First-principles data

With r2SCAN, we obtain for an Al–C defect pair (Al_Si–C_Si) in alpha-quartz silica in P3221 a (0/+1) donor level above the valence band of 0.03 eV and a (−1/0) acceptor level above the valence band of 1.26 eV.
With r2SCAN with HSE06 band edges, we obtain for Se on S's site in Ca2P2S6 in P21/c (site 4e at 0.27 0.69 0.95) (remark: further charges may be stable) a no. of unpaired electrons for defect charge +2 of 0.00, a no. of unpaired electrons for defect charge +1 of 1 and a no. of unpaired electrons for defect charge 0 of 0.00.